Computed values

dissociative ionization of gas-phase RhCl(CO) by electron impact to give Rh(CO)⁺ + Cl + 2e⁻ by CCSD(T)//ωB97X-D3(BJ) (remark: not checked against measurements; a ground state's spin is unsure) → thermochemical threshold energy at 0 K 11.14 eV
dissociative attachment process e + CoI(CO)<sub>3</sub> → I⁻ + Co(CO)<sub>3</sub> in the gas phase by ωB97M-V//ωB97X-D3(BJ) (remark: not checked against measurements; a ground state's spin is unsure) → thermochemical threshold energy at 0 K -0.47 eV
the gas-phase dissociative ionization e⁻ + BF2(NH2) → BF(NH2) + F⁺ + 2 e⁻ by r²SCAN-D4//ωB97X-D3(BJ) (remark: not checked against measurements) → thermochemical threshold energy at 0 K 24.64 eV
the gas-phase dissociative electron attachment e⁻ + PH2(OH) → PH2⁻ + OH by PBE0-D3(BJ)//ωB97X-D3(BJ) (remark: not checked against measurements) → thermochemical threshold energy at 0 K 2.50 eV
EI fragmentation SnH<sub>2</sub>(OH) + e⁻ → [OH]⁺ + SnH<sub>2</sub> + 2e⁻ (gas phase) by B2GP-PLYP-D3(BJ)//ωB97X-D3(BJ) (remark: not checked against measurements) → thermochemical threshold energy at 0 K 15.64 eV
the gas-phase dissociative electron attachment e⁻ + GeCp(OH) → Ge(OH) + Cp⁻ by PBE0-D3(BJ)//ωB97X-D3(BJ) (remark: not checked against measurements) → thermochemical threshold energy at 0 K 1.09 eV
dissociative electron ionisation of isolated RhCl(PF3)2 (products: RhCl(PF3), PF3⁺, 2 e⁻) by PBE0-D3(BJ)//ωB97X-D3(BJ) (remark: not checked against measurements; a ground state's spin is unsure) → thermochemical threshold energy at 0 K 13.17 eV
gas-phase dissociative electron attachment e⁻ + InH2(SMe) → InH2⁻ + SMe by B2GP-PLYP-D3(BJ)//ωB97X-D3(BJ) (remark: not checked against measurements) → thermochemical threshold energy at 0 K 1.80 eV
O⁻ + ReOCl⁺ ion-pair channel of gas-phase ReO<sub>2</sub>Cl under electron impact by B2GP-PLYP-D3(BJ)//ωB97X-D3(BJ) (remark: not checked against measurements) → thermochemical threshold energy at 0 K 14.70 eV
dissociative ionization of gas-phase BeI<sub>2</sub> by electron impact to give BeI⁺ + I + 2e⁻ by PBE0-D3(BJ)//ωB97X-D3(BJ) (remark: not checked against measurements) → thermochemical threshold energy at 0 K 12.29 eV
dissociative attachment process e + PtBr<sub>2</sub> → Br⁻ + PtBr in the gas phase by CCSD(T)//ωB97X-D3(BJ) (remark: not checked against measurements) → thermochemical threshold energy at 0 K -0.18 eV
the gas-phase ion-pair formation e⁻ + SiEt(NMe2) → Si(NMe2)⁺ + C2H5⁻ + e⁻ by PBE0-D3(BJ)//ωB97X-D3(BJ) (remark: not checked against measurements) → thermochemical threshold energy at 0 K 9.67 eV
gas-phase dissociative electron attachment e⁻ + CuCp(NMe3) → CuCp⁻ + NMe3 by PBE0-D3(BJ)//ωB97X-D3(BJ) (remark: not checked against measurements; a structure keeps a stray imaginary mode) → thermochemical threshold energy at 0 K 0.67 eV
gas-phase dissociative ionization e⁻ + SiEt2Cl → SiEt2⁺ + Cl + 2 e⁻ by r²SCAN-D4//ωB97X-D3(BJ) (remark: not checked against measurements) → thermochemical threshold energy at 0 K 11.35 eV
gas-phase DEA reaction BCl(NH<sub>2</sub>)<sub>2</sub> + e⁻ → B(NH<sub>2</sub>)<sub>2</sub>⁻ + Cl by r²SCAN-D4//ωB97X-D3(BJ) (remark: not checked against measurements) → thermochemical threshold energy at 0 K 5.29 eV
electron-impact ion-pair formation of Li⁺ and H⁻ from gas-phase LiH by PBE0-D3(BJ)//ωB97X-D3(BJ) (remark: not checked against measurements) → thermochemical threshold energy at 0 K 7.15 eV
dissociative attachment process e + CH<sub>2</sub>FO → F⁻ + HCHO in the gas phase, parent molecule: fluoromethoxy radical by PBE0-D3(BJ)//ωB97X-D3(BJ) (remark: not checked against measurements) → thermochemical threshold energy at 0 K -1.17 eV
gas-phase dissociative ionization e⁻ + SnH3Me → SnH3 + CH3⁺ + 2 e⁻ by CCSD(T)//ωB97X-D3(BJ) (remark: not checked against measurements) → thermochemical threshold energy at 0 K 12.73 eV
gas-phase dissociative electron attachment e⁻ + TeH(OSiMe3) → TeH⁻ + OSiMe3 by CCSD(T)//ωB97X-D3(BJ) (remark: not checked against measurements) → thermochemical threshold energy at 0 K 0.72 eV
H⁻ + GaF⁺ ion-pair channel of gas-phase GaHF under electron impact by r²SCAN-D4//ωB97X-D3(BJ) (remark: not checked against measurements) → thermochemical threshold energy at 0 K 10.81 eV
gas-phase dissociative ionization e⁻ + RhCp(C2Me2)(CO) → RhCp(CO)⁺ + MeC≡CMe + 2 e⁻, C2Me2: 2-butyne by ωB97M-V//ωB97X-D3(BJ) (remark: not checked against measurements) → thermochemical threshold energy at 0 K 8.49 eV
electron attachment to an isolated SiF(NCO) molecule with dissociation into neutral SiF and the NCO⁻ anion by B2GP-PLYP-D3(BJ)//ωB97X-D3(BJ) (remark: not checked against measurements) → thermochemical threshold energy at 0 K 1.41 eV
gas-phase dissociative electron attachment e⁻ + MeCN → CH2CN + H⁻, parent molecule: acetonitrile by ωB97M-V//ωB97X-D3(BJ) (remark: not checked against measurements) → thermochemical threshold energy at 0 K 3.31 eV
gas-phase ion-pair formation e⁻ + ZnMe(iBu) → Zn(iBu)⁺ + CH3⁻ + e⁻ by r²SCAN-D4//ωB97X-D3(BJ) (remark: not checked against measurements) → thermochemical threshold energy at 0 K 9.83 eV